Formula	Space group	Method	Bulk modulus B_0 [GPa]
C17H13CuN3O6	C2, monoclinic	r2SCAN+rVV10	23
Sr2Y3Sn4	P21/c	r2SCAN	52
Mn4Co3Rh	I4/mmm, tetragonal	r2SCAN	195
AgSnSb	F-43m	r2SCAN+rVV10	64
ScTi4Ni5	P4/mmm	r2SCAN	150
Ti5NbN6	C2/m	r2SCAN	301
ScCoRhSn	F-43m, cubic	r2SCAN	148
Ag5(BF4)2F4	P-1, triclinic	r2SCAN	43
CrMnAl2	P4mm, tetragonal	r2SCAN	94
C20H30N10P2PtS2	P-1, triclinic	r2SCAN+rVV10	14
AlIr2O6	P321	r2SCAN	262
ScRu4Ge3	I4/mmm	r2SCAN	217
Zr2VNi4As4	Pm, monoclinic	r2SCAN	139
Sc4N2S3	C2/m, monoclinic	r2SCAN	100
Sr2Fe2Ge2N	C2/m	r2SCAN	56
MgFe2Cr3O8	Cm	r2SCAN+U	186
Pt3Zn7	C2/m, monoclinic	r2SCAN	151
Al2TeSe4	I4/m, tetragonal	r2SCAN+rVV10	27
Zr2Ni2Au	P4/mbm, tetragonal	r2SCAN	161
NiPdCuGa	I-4m2, tetragonal	r2SCAN	181
Ba2Sr7	P-3m1, trigonal	r2SCAN	12
Ta3Al3C	Fd-3m, cubic	r2SCAN	204
YSbTe	Pnma, orthorhombic	r2SCAN+rVV10	65
Y3Ni4Al2	C2/m, monoclinic	r2SCAN	100